Computed values

Q: What does DFT-r2SCAN give for CaGa2Rh4Si in R-3m, #166?
A: The unscreened Drude plasma energy is 4.22 eV, the lowest bare plasma energy over all polarisations is 3.57 eV, the lowest volume plasmon energy Ep is 15.98 eV, the solar absorptance αs (opaque) is 45 %, the daylight transmittance of a 10 nm film is 28 % and the width of the hyperbolic region is 0.00 eV.